CoH(PF3)2 adsorbed on Co/Si-terminated CoSi(100)
functional: RPBE//rev-vdW-DF2
remark: the same calculation in rev-vdW-DF2 missed its lab check
formation energy (against Co(s), HF(g), PH3(g) and H2(g)): -3.67 eV

h-BN-like Al0.75Sc0.25N with 18.8% Si and 6.25% compensating vacancies on the cation sublattice, constrained to be planar, 0 GPa, Al24Sc12Si9N48 quasirandom supercell, single configuration
functional: DFT (LDA)
remark: the same calculation in HSE06 missed its lab check
calculated band gap (counting any defect levels): 1.85 eV

one Sb atom on free-standing monolayer 1H-WS2 with one S vacancy in the upper face
functional: r2SCAN+rVV10
remark: this method missed its lab check
binding energy (at its deepest site, against the free atom, positive if bound): 3.00 eV
energy relative to the free atom (at the transition state for passing through): 4.96 eV
energy relative to bulk Sb (at its deepest site): -0.21 eV
energy relative to bulk Sb (at the transition state for passing through): 7.75 eV
energy relative to an adatom on the pristine sheet (at its deepest site): -2.76 eV
energy relative to an adatom on the pristine sheet (at the transition state for passing through): 5.20 eV

low-cristobalite SiO2 (101) facet terminated by single silanols at 4.9/nm², surface O atom (bonded to H and Si, and to Nb of the adsorbate; donating an H bond to O; level with the adsorbate-free surface's top heavy atom) beside intact adsorbed Nb(OEt)5, areal coverage of 0.61 per square nanometer
functional: r2SCAN ΔSCF on r2SCAN+rVV10 geometries
remark: its lab check passed, but had no case like this
core-level O 1s binding energy (from the vacuum level of the adsorbate-free surface, calibrated to one measured line): 538.79 eV
core-level O 1s binding-energy shift (relative to the substrate's own line): 0.82 eV
initial-state part of the O 1s shift (relative to the substrate's own line): 0.75 eV
final-state (screening) part of the O 1s shift (relative to the substrate's own line): 0.07 eV

rutile TiO2 in P4_2/mnm, magnesium incorporated on the titanium sublattice, net charge -2 e
functional: DFT (r2SCAN)
remark: such values missed their lab check, which had only other elements
initial-state Ti 2p binding-energy shift from the perfect crystal (mean over 2 atoms 2.9 Å from the defect's centre): -0.21 eV
initial-state Ti 2p binding-energy shift from the perfect crystal (mean over 3 atoms 3.5 Å from the defect's centre): -0.12 eV

Pca2_1 Hf0.5Zr0.5O2 (011) slab in vacuum (8 cation layers), polar axis along c, alternating Hf/Zr layers, 1 OH⁻ added to the positive face and 1 H⁺ to the negative face per 1×2 cell (75 Å²)
functional: LDA on r2SCAN+rVV10 geometries
remark: not checked against measurements
energy of the crystal that it was cut from relative to the bulk monoclinic (P21/c) phase: 43.3 meV per cation

hydrogen at the coincidence-lattice interface of iridium (111) with the oxygen-terminated (0001) face of α-quartz SiO2, 1 solute per 0.83 nm², 13:4 surface unit cell match, twist angle 13.9°, SiO2 strain -0.4% and -0.4%
functional: DFT (r2SCAN)
remark: this method missed its lab check; an idealized interface, with no sites tried inside the SiO2; the partner has distorted; the fracture surfaces are metastable; the bare oxygen-rich face may have a lower form
Rice-Wang change in the work of separation per solute atom (negative if embrittling) (solute on the Ir fracture surface): 0.85 eV
change in the work of separation per area (solute on the Ir fracture surface): 0.16 J/m²

ZnO in the layered hexagonal phase, with the layers constrained to be flat, epitaxially strained to the (0001) plane of the wurtzite phase at -2% biaxial strain
functional: r2SCAN+rVV10
remark: not checked against measurements
energy relative to the wurtzite film: 385.1 meV per formula unit

OH-terminated a-WO3 (4.1 OH/nm²) as a model for tungsten native oxide, reaction O-H* + Hf(MeCp)2Me2 → O-Hf(MeCp)2Me* + CH4 (Hf(MeCp)2Me2 = dimethylbis(methylcyclopentadienyl)hafnium), A = 1.46 nm² per cell
functional: r2SCAN+rVV10
remark: one patch of a glass that a learned potential made
Bader charge of the reacting O atom at the transition state: -1.06 e
Bader charge of the reacting H atom at the transition state: 0.55 e
Bader charge of the reacting Hf atom at the transition state: 2.17 e
Bader charge of the reacting C atom at the transition state: -0.52 e

CuAu-ordered Ga0.5Al0.5As in P-4m2, germanium incorporated on the gallium sublattice, alloy with an ordered atomic arrangement
functional: DFT (r2SCAN)
Bader charge of the Ge atom (defect charge +1): 0.56 e

amorphous InGaZnO_x (In/Ga/Zn molar ratio 1/1/2), O atom (neighbours Zn at 1.94 Å (which has 3 O), Zn at 1.96 Å (4 O), Zn at 2.11 Å (4 O), Zn at 2.26 Å (4 O); 2.72 Å from the defect) at an O vacancy (charge 0; the missing O was bonded to 1 In, 1 Ga and 2 Zn; nearest metals Ga at 1.7 Å, Zn at 1.7 Å, In at 1.8 Å, Zn at 2.3 Å and In at 3.4 Å)
functional: LAK ΔSCF on r2SCAN geometries
remark: not checked against measurements; a learned potential made the glass
core-level O 1s binding-energy shift (relative to its element's mean in the defect-free film): -0.22 eV

W in Im-3m
functional: r2SCAN+rVV10
cohesive energy: 8.35 eV/atom
measured: cohesive energy = 851 kJ/mol (heat of sublimation)

amorphous Al2O3 with 7.2 OH per 100 Å² of surface, BCl3 adsorbed, cell footprint 1.11 nm², gas pressure set to 10 Pa
functional: transition-state theory on HSE06-D3(BJ)//r2SCAN+rVV10
remark: not checked against measurements; includes a surface proton's move; one patch of a glass that a learned potential made; the slab has a lower form
log10 of the equilibrium fractional coverage by the intact molecule, ignoring reactions (250 °C): 0.0

amorphous InGaZnO_x (In/Ga/Zn molar ratio 1/4/1), Ga atom (neighbours O at 1.88, 1.89 and 1.93 Å; nearest metal Zn at 2.98 Å; 1.85 Å from the defect) with the most spin in its sphere at an O vacancy (charge +1; the missing O was bonded to 1 In and 3 Ga; nearest metals Ga at 1.8 Å, Ga at 2.1 Å, Ga at 2.5 Å, In at 2.5 Å and Ga at 3.2 Å)
functional: DFT (r2SCAN)
remark: a learned potential made the glass; this form is never the stable one in HSE06
net s spin on the atom (in its PAW sphere): 0.174 electrons
net p spin on the atom (in its PAW sphere): 0.134 electrons
net d spin on the atom (in its PAW sphere): 0.000 electrons

otherwise clean GaAs(001)-β2(2×4), reaction H* + H* → H2(g) (recombinative desorption) at a threefold atom at the trench's edge and the dimer atom that it bears (Ga-H and As-H), 2.55 nm² cell
functional: r2SCAN+rVV10
zero-point correction to the activation barrier: -0.09 eV
zero-point correction to the reaction energy (to the separated products): -0.12 eV

threefold-coordinated Ge atom with one dangling bond and three Ge neighbours, near the interface between GeO2 and Ge(001), at a depth of 1.5 Å in the Ge from interface 2
functional: hybrid DFT (HSE06)
remark: one site in one model; one charge is only metastable; this method failed its lab check on Si and SiC
transition level above valence band of Ge (+1/0): -0.50 eV
transition level below conduction band of Ge (+1/0): 1.16 eV
transition level above valence band of amorphous GeO2 (+1/0): 2.67 eV
transition level below conduction band of amorphous GeO2 (+1/0): 2.51 eV